Computed values

We ran PBEsol+D3 on rhombohedral MgSnF6 [R-3] (remark: doubtful: it relaxed to a cell whose proportions differ from the given one's by over 8%) and found that its enthalpy of formation is -2.9 eV/atom.
When tetragonal Sr3Pb2O7 [I4/mmm] is calculated with LAK (remark: doubtful: it includes the strain energy of another functional's geometry), the enthalpy of formation is -2.1 eV/atom.
When monoclinic In6AlAsP2Sb4 [Cm] is calculated with PET-MAD-S 1.6 (machine-learned potential), the enthalpy of formation is -0.3 eV/atom.
When tetragonal ScMnAu2 [P4/mmm] is calculated with DFT (PBEsol) (remark: not the ground state), the enthalpy of formation is -0.3 eV/atom.
We ran PET-MAD-S 1.6 (machine-learned potential) on kesterite Cu2CdSnSe4 [I-4] and found that its enthalpy of formation is -0.4 eV/atom.
We ran SevenNet-l3i5 (machine-learned potential) on tetragonal Ag2AlBSe4 [I-4] and found that its enthalpy of formation is -0.4 eV/atom.
We ran PET-OMat-S (machine-learned potential) on orthorhombic Pb3GeS2Se2 [Cmmm] and found that its enthalpy of formation is -0.4 eV/atom.
When LiAgBa2Te2F2 [P-4m2] is calculated with PET-MAD-S 1.6 (machine-learned potential), the enthalpy of formation is -2.4 eV/atom.
When LiCuIn2Se4 [I-42m] is calculated with r2SCAN meta-GGA, the enthalpy of formation is -0.8 eV/atom.
We ran r2SCAN meta-GGA on orthorhombic Cd2SnMgO4 [Imm2] and found that its enthalpy of formation is -1.4 eV/atom.
When tetragonal LiAg2PSe4 [I-4] is calculated with SOGGA, the enthalpy of formation is -0.3 eV/atom.
We ran r2SCAN+SOC on tetragonal ordered Mg0.6Hg0.4Te [I-4m2] (remark: doubtful: it includes the strain energy of another functional's geometry) and found that its enthalpy of formation is -0.7 eV/atom.
We ran PET-OMat-S (machine-learned potential) on orthorhombic BAlPSb [Fmm2] and found that its enthalpy of formation is 0.1 eV/atom.
When trigonal Ni3In2 [P-3m1] is calculated with DFT (PBEsol), the enthalpy of formation is 0.0 eV/atom.
We ran rSCAN on rhombohedral ScNiO3 [R3c] (remark: doubtful: it includes the strain energy of another functional's geometry) and found that its enthalpy of formation is -2.4 eV/atom.
When orthorhombic KMn2Cl7 [Cmmm] is calculated with DFT (PBEsol) (remark: not the ground state), the enthalpy of formation is -1.1 eV/atom.
When trigonal Co3Ni5Sn4 [P3m1] is calculated with SevenNet-l3i5 (machine-learned potential), the enthalpy of formation is -0.1 eV/atom.
We ran r2SCAN+rVV10 on Rh4AuIn3 [P4/mmm] (remark: doubtful: it includes the strain energy of another functional's geometry) and found that its enthalpy of formation is -0.4 eV/atom.
We ran r2SCAN+rVV10 on monoclinic W2Pt2S3Se5 [Pm] and found that its enthalpy of formation is -0.5 eV/atom.
We ran DFT (PBEsol) on monoclinic Al3GaPAs3 [Cm] and found that its enthalpy of formation is -0.4 eV/atom.
When triclinic ZrS2I2 [P-1] is calculated with r2SCAN+D3(BJ), the enthalpy of formation is -1.3 eV/atom.
When orthorhombic MnFe8Pt2Pd [Amm2] is calculated with MACE-MPA-0 (machine-learned potential) (remark: not the ground state), the enthalpy of formation is 0.0 eV/atom.
We ran r2SCAN meta-GGA on alpha-cristobalite SiO2 [P41212] and found that its enthalpy of formation is -3.1 eV/atom. In the lab, it shows a formation enthalpy of -909 kJ/mol, or -3.14 eV/atom (α-cristobalite, 298 K).
When Mn6CoAl [P4/mmm] is calculated with DFT-LDA (remark: doubtful), the enthalpy of formation is 0.0 eV/atom.
We ran PET-MAD-S 1.6 (machine-learned potential) on orthorhombic Ti5Ga6 [Cmmm] and found that its enthalpy of formation is -0.5 eV/atom.
When cubic TiWMn4 [F-43m] is calculated with RPA@r2SCAN, the enthalpy of formation is -0.1 eV/atom.
We ran RPA@r2SCAN on orthorhombic Ti3VCN [Amm2] (remark: doubtful: it includes the strain energy of another functional's geometry) and found that its enthalpy of formation is -0.9 eV/atom.
We ran DFT-LDA on tetragonal RbIF [I4/mmm] and found that its enthalpy of formation is -2.1 eV/atom.
When rhombohedral TiZr3C3 [R3m] is calculated with r2SCAN meta-GGA, the enthalpy of formation is -0.9 eV/atom.
When monoclinic PdAu6In2 [C2/m] is calculated with BLYP (remark: doubtful: it includes the strain energy of another functional's geometry), the enthalpy of formation is 0.0 eV/atom.
When BaGe2 [P6/mmm] is calculated with HSE06 hybrid DFT (remark: doubtful: it includes the strain energy of another functional's geometry), the enthalpy of formation is -0.5 eV/atom.
We ran RPA@PBEsol on Hf2CoN2 [I4/mmm] (remark: doubtful: it includes the strain energy of another functional's geometry) and found that its enthalpy of formation is -1.4 eV/atom.